[r2SCAN+rVV10 with HSE06 band edges] P-3m1 La2O2Se(0001) on R-3m LaSb5O12(10-11): VBO (film relative to the substrate) = 1.39 eV, CBO (film relative to the substrate) = -0.0543 eV
[r2SCAN+rVV10 with HSE06 band edges] orthorhombic Bi₂TeO₆(010) covered by pyrochlore La₂Sn₂O₇(100): VBO (film relative to the substrate) = -0.0219 eV, CBO (film relative to the substrate) = 1.45 eV
[r2SCAN+rVV10 with HSE06 band edges] F-43m CdS(100) on Fd-3m CoAl2O4(100), fit 2: VBO (film relative to the substrate) = 1.17 eV, CBO (film relative to the substrate) = -1.81 eV
[r2SCAN+rVV10 with HSE06 band edges] cubic SrTiO₃(100) covered by cubic ZnSe(110), coincidence cell 3: VBO (film relative to the substrate) = 0.845 eV, CBO (film relative to the substrate) = -0.149 eV
[r2SCAN+rVV10 with HSE06 band edges] cubic Si(100) covered by tetragonal HfO₂(001): VBO (film relative to the substrate) = -4.35 eV, CBO (film relative to the substrate) = 0.839 eV; vs observed: the interface of Si with HfO2: valence band offset 2.5 eV (in size, film, internal photoemission), conduction band offset 1.5 eV (HfO2's edge is the higher, film, XPS)
[r2SCAN+rVV10 with HSE06 band edges] rhombohedral Tl₂O(0001) covered by hexagonal CdS(101̄0): VBO (film relative to the substrate) = -0.767 eV, CBO (film relative to the substrate) = 0.461 eV
[r2SCAN+rVV10 with HSE06 band edges] orthorhombic BaCO₃(001) covered by orthorhombic Ba₂ZnAs₂(110): VBO (film relative to the substrate) = 4.35 eV, CBO (film relative to the substrate) = -0.794 eV
[r2SCAN+rVV10 with HSE06 band edges] cubic SiGe(110) covered by hexagonal LaSeF(101̄0): VBO (film relative to the substrate) = -1.70 eV, CBO (film relative to the substrate) = -0.259 eV
[r2SCAN+rVV10 with HSE06 band edges] I4/mmm Ba2SnO4(001) on P63/mmc SrIn2P2(0001): VBO (film relative to the substrate) = -3.27 eV, CBO (film relative to the substrate) = 0.148 eV
[r2SCAN+rVV10 with HSE06 band edges] orthorhombic Rb₂PtS₂(013) covered by tetragonal SnO₂(110), coincidence cell 3: VBO (film relative to the substrate) = -2.48 eV, CBO (film relative to the substrate) = -2.03 eV
[r2SCAN+rVV10 with HSE06 band edges] Fm-3m LiF(100) on P-4m2 AlGaAs2(001) [zincblende (100)]: VBO (film relative to the substrate) = -5.68 eV, CBO (film relative to the substrate) = 4.42 eV
[r2SCAN+rVV10 with HSE06 band edges] Fm-3m LiF(100) on F-43m TbNiSb(100) (remark: 4f levels left out): VBO (film relative to the substrate) = -6.69 eV, CBO (film relative to the substrate) = 4.71 eV
[r2SCAN+rVV10 with HSE06 band edges] orthorhombic BiInO₃(100) covered by orthorhombic SrSnO₃(001): VBO (film relative to the substrate) = -0.921 eV, CBO (film relative to the substrate) = -1.19 eV
[r2SCAN+rVV10 with HSE06 band edges] cubic PbSe(100) covered by cubic KCl(100): VBO (film relative to the substrate) = -3.36 eV, CBO (film relative to the substrate) = 2.93 eV
[r2SCAN+rVV10 with HSE06 band edges] cubic GeTe(100) covered by cubic CsF(100): VBO (film relative to the substrate) = -2.81 eV, CBO (film relative to the substrate) = 4.26 eV
[r2SCAN+rVV10 with HSE06 band edges] rhombohedral YOF(0001) covered by rhombohedral CdCl₂(0001): VBO (film relative to the substrate) = -1.71 eV, CBO (film relative to the substrate) = -3.51 eV
[r2SCAN+rVV10 with HSE06 band edges] orthorhombic MgTe₂O₅(110) covered by zinc-blende ZnTe(110), coincidence cell 2: VBO (film relative to the substrate) = 1.60 eV, CBO (film relative to the substrate) = 0.363 eV
[r2SCAN+rVV10 with HSE06 band edges] γ-Bi₂MoO₆(100) covered by cubic SrTiO₃(100): VBO (film relative to the substrate) = 0.0528 eV, CBO (film relative to the substrate) = 0.343 eV
[r2SCAN+rVV10 with HSE06 band edges] cubic RbI(100) covered by cubic TlBr(110): VBO (film relative to the substrate) = 0.301 eV, CBO (film relative to the substrate) = -2.45 eV
[r2SCAN+rVV10 with HSE06 band edges] cubic CsF(100) covered by trigonal BeF₂(101̄1): VBO (film relative to the substrate) = -4.05 eV, CBO (film relative to the substrate) = -0.326 eV
[r2SCAN+rVV10 with HSE06 band edges] tetragonal Ba₃TiS₅(001) covered by rock-salt MgO(100): VBO (film relative to the substrate) = -2.57 eV, CBO (film relative to the substrate) = 1.92 eV
[r2SCAN+rVV10 with HSE06 band edges] orthorhombic ScAlN₂(010) [wurtzite (10-10)] covered by fluorite CaF₂(110), coincidence cell 3: VBO (film relative to the substrate) = -5.18 eV, CBO (film relative to the substrate) = 0.106 eV
[r2SCAN+rVV10 with HSE06 band edges] α-Cr₂O₃(011̄2) covered by orthorhombic AlGaN₂(100) [wurtzite (11-20)]: VBO (film relative to the substrate) = 0.364 eV, CBO (film relative to the substrate) = 0.208 eV
[r2SCAN+rVV10 with HSE06 band edges] orthorhombic YF₃(010) covered by tetragonal CuAlSe₂(110): VBO (film relative to the substrate) = 5.63 eV, CBO (film relative to the substrate) = -2.37 eV
[r2SCAN+rVV10 with HSE06 band edges] cubic SrTiO₃(100) covered by cubic SrS(100): VBO (film relative to the substrate) = 1.48 eV, CBO (film relative to the substrate) = 1.56 eV
[r2SCAN+rVV10 with HSE06 band edges] aragonite-type LaBO₃(101) covered by monoclinic HfZrO₄(001) [ferroelectric hafnia (100)]: VBO (film relative to the substrate) = -0.374 eV, CBO (film relative to the substrate) = -1.39 eV
[r2SCAN+rVV10 with HSE06 band edges] fluorite ThO₂(110) covered by monoclinic Y₂MoO₆(010): VBO (film relative to the substrate) = -0.572 eV, CBO (film relative to the substrate) = -3.27 eV
[r2SCAN+rVV10 with HSE06 band edges] P42/mnm SnO2(101) on P42/mnm TiO2(101), fit 3: VBO (film relative to the substrate) = -0.526 eV, CBO (film relative to the substrate) = -1.05 eV
[r2SCAN+rVV10 with HSE06 band edges] Fm-3m LiF(100) on R-3m CuAlO2(01-12): VBO (film relative to the substrate) = -5.53 eV, CBO (film relative to the substrate) = 2.82 eV
[r2SCAN+rVV10 with HSE06 band edges] orthorhombic LaScO₃(001) covered by cubic CaS(100): VBO (film relative to the substrate) = 1.23 eV, CBO (film relative to the substrate) = -1.21 eV
[r2SCAN+rVV10 with HSE06 band edges] Pnma MoO3(100) on P21/m Zn3Mo2O9(001): VBO (film relative to the substrate) = -2.01 eV, CBO (film relative to the substrate) = -3.21 eV
[r2SCAN+rVV10 with HSE06 band edges] rhombohedral KLuS₂(101̄4) covered by orthorhombic PbCl₂(001), coincidence cell 2: VBO (film relative to the substrate) = -1.89 eV, CBO (film relative to the substrate) = -0.911 eV